Q: What does PET-OMat-S (machine-learned potential) give for orthorhombic MgAlIn2 in F222, no. 22 (remark: doubtful)?
A: The alloy formation enthalpy from the I4/mmm parent compounds MgIn3 and MgAl3 is 79.24 meV per atom.